Calculated properties

DFT-LDA run on AuBi3 (Pm-3m) finished: ΔEf = 0.17 eV per atom
r²SCAN run on NbSiC2 (P3m1) (remark: doubtful: it includes the strain energy of another functional's geometry) finished: ΔEf = -0.08 eV per atom
r²SCAN run on Y2C3 (I-43d) finished: ΔEf = -0.48 eV per atom
GGA-PBE run on Ag2TiWS6 (R3) finished: ΔEf = -0.43 eV per atom